Simulation summary

## colemanite (CaB3O4(OH)3·H2O)
r2SCAN meta-GGA results
ΔE_f: -2.07 eV atom⁻¹

## Tl3MnSc3S8 (R-3m)
r2SCAN meta-GGA results
per-atom electron population of the occupied S(3p) states: 4.7
S 3p-band center vs. E_F (occupied states): -2.78 eV

## La2LuS3 (#164)
r2SCAN meta-GGA results
mean atoms-in-molecules (AIM) charge on La: 1.49 e
mean atoms-in-molecules (AIM) charge on Lu: 1.81 e
mean atoms-in-molecules (AIM) charge on S: -1.60 e

## BaCsNpO4 (#107)
r2SCAN+U results
mean atoms-in-molecules (AIM) charge on Cs: 0.82 e
mean atoms-in-molecules (AIM) charge on Ba: 1.59 e
mean atoms-in-molecules (AIM) charge on Np: 2.62 e
mean atoms-in-molecules (AIM) charge on O: -1.26 e